formula  symmetry  case  method  remark  calculated energy band gap [eV]
Sn₃Au₂ (101̄1) surface  R3̄c, #167  8.8 Å slab  HSE06  -  0.00
CaSr₈ (110) surface  I4/mmm, #139  17.6 Å slab  HSE06  -  0.00
RhLiRb₂Br₆ (101̄0) surface  P3̄m1, #164  6.3 Å slab  HSE12s+SOC  -  3.31
ScSiSe3  R-3  sheet, 4 layers  HSE06+D3(BJ)  -  2.06
TaNbNi  Fddd  (010) surface, 8.4 Å film  MVS  -  0.00
InZnMg  P6̄m2, #187  -  r2SCAN+SOC  -  0.00
H4NI  P4/nmm  sheet, 1 layer  HISS  -  5.77
NiPt₂CoFe₂  P4mm, #99  -  HSE06  -  0.00
AuAsTe (100) surface  C2/m, #12  11.8 Å slab  r²SCAN  -  0.00
ZrPtGe  Pnma  (001) surface, 3.8 Å film  HSE06  -  0.00
AlZr₃N  -  slab cut parallel to the (110) plane, roughly 10 angstroms thick  r²SCAN  -  0.00
Ga₂Ag₂MgSr  -  slab cut parallel to the (101̄0) plane, thickness of about 12 Å, with substitution of the outermost Ag by Hg  PBEsol+D3(BJ)  -  0.00
SnZr₂  I4/mmm, #139  -  HSE06  -  0.00
AgCuPd₂La₂Ca₂  Cm, #8  -  HSE06  -  0.00
GaAuZr  -  slab cut parallel to the (110) plane, roughly 13 angstroms thick  HSE12+SOC  doubtful: so small a gap may close between the k-points  0.02
GaLuY₆O  F4̄3m, #216  -  HSE06  -  0.00
SnTiPb₂O₆  Pmm2, #25  -  LDA  -  1.91
NiPt₂CoFe₄ (110) surface  P4mm, #99  3.8 Å slab  HSE06  -  0.00
Mg₂SrO₃ (100) surface  Immm, #71  5.0 Å slab  HSE06  -  2.73
InCu₃ (100) surface  I4/mmm, #139  3.8 Å slab  GGA-PBEsol  -  0.00
MoWSiGe₃  Cm, #8  -  GGA-PBEsol  -  0.00
InAlRhIrFe₂Hf₂  I2₁2₁2₁, #24  -  GGA-PBEsol  -  0.00
HgTeCl  P1̄, #2  -  HSE06+D3  -  1.34
Ir₂SrGe₂ (100) surface  I4/mmm, #139  8.4 Å slab  HSE06  -  0.00